crystal	case	theory	remark	result
clean, 2×1-reconstructed three-layer Ge film on Si(001)	reaction SiH4(g) → SiH3* + H* (dissociative adsorption) at the two atoms of one dimer (bare Ge and bare Ge), lateral cell area of 2.36 nm²	RPBE//r2SCAN+rVV10	not checked against measurements	reactant adsorption energy (negative if bound) 0.20 eV; E_rxn (product vs. separated reactants) -0.74 eV
reaction HCOOH* → HCO* + OH* on Ir(111) precovered with 1.9 hfac per nm²	1.61 nm² cell, hfac: hexafluoroacetylacetonate	harmonic transition-state theory on optB88-vdW//rev-vdW-DF2	the same calculation in rev-vdW-DF2 missed its lab check on clean surfaces' barriers; the layer rearranges into a higher form than its reference, and a lower one may exist	log10 kb (s⁻¹ per site, unit coverages) at 300 °C 9.3
the reaction MoCp2Cl2* → Mo(cyclo[CCHCHCHCH])CpCl2* + H* on Mo(110) precovered with 11.4 O per nm²	1.75 nm² cell	optB88-vdW//rev-vdW-DF2	the same calculation in rev-vdW-DF2 missed its lab check on clean surfaces' barriers; the layer has a lower arrangement that the search missed; the layer rearranges into a higher form than its reference, and a lower one may exist; it binds differently on the clean surface	difference in gas-referenced transition-state energy between the covered and clean surfaces (covered − clean) 1.01 eV
fluorinated α-Al2O3(0001), with 10.2 F per nm²	reaction Al* + 3 F* + 3 Hdmae(g) → Al vacancy + Al(dmae)3(g) + 3 HF(g) (dmae = 2-dimethylaminoethoxide) at a top Al atom (originally bonded to 3 F and 3 O), in a rebuilt form of the surface, 1.37 nm² cell	ωB97M-V//r2SCAN+rVV10	r2SCAN+rVV10 missed its lab check on which materials etch; the surface has many rebuilt forms, and lower ones may exist	energy change of the overall reaction per etched atom 4.35 eV
α-cristobalite SiO2(101) slab with 4.9 single Si–OH groups per square nanometer of surface	reaction O-Ta(OEt)4* + H2O → O-Ta(OH)(OEt)3* + EtOH (co-reactant's ligand exchange; following O-H* + Ta(OEt)5 → O-Ta(OEt)4* + EtOH; the grafted Ta is bonded to one O and one OH of the surface), lateral cell size 1.63 nm²	RPBE//r2SCAN+rVV10	r2SCAN+rVV10 missed its lab check on barriers; the path ends above the lowest product, and the step's own rise may be far lower	overall activation energy (maximum energy increase from any state to any later state, including desorption) 0.32 eV
a-In-Zn-O (cation ratio In:Zn = 1:5)	O atom (bonded to 1 In and 3 Zn at 1.89 to 2.23 Å), quenched sample no. 6, free of defects	LAK on r2SCAN geometries	such values missed their lab check; a learned potential made the glass	nuclear quadrupole coupling constant C_Q of ¹⁷O 4.76 MHz
the reaction ZrCp2* → Zr(Cp)* + (Cp)* on Al-terminated D023-ZrAl3(110)	-	rev-vdW-DF2	the saddle is mainly another motion than the bond's breaking	Zr-C bond length in the transition state (breaking bond) 4.22 angstrom; imaginary frequency of the transition state (magnitude, rigid slab) 59 cm⁻¹; transition-state net Bader charge of the adsorbate -0.09 e; ΔZPE‡ (forward) 0.00 eV
hydroxylated cubic bixbyite In2O3(111) with 3.4 bridging OH groups per nm²	reaction O-In(NMe2)2* + H2O → O-In(NMe2)(OH)* + HNMe2 (co-reactant's ligand exchange; following O-H* + In(NMe2)3 → O-In(NMe2)2* + HNMe2; the grafted In is bonded to two O of the surface), lateral cell area of 1.78 nm²	RPBE//r2SCAN+rVV10	r2SCAN+rVV10 missed its lab check on barriers; a higher saddle may lie on the way; the barrier may be largely the molecule's release from another site	Ea,fwd, largest local-minimum-to-saddle rise 0.49 eV; apparent activation energy (TS relative to the separated reactants) -0.16 eV; reverse activation energy, taken as the largest rise from a minimum to a saddle point 0.19 eV; overall activation energy, largest rise from any state to a later one, with desorption included 0.49 eV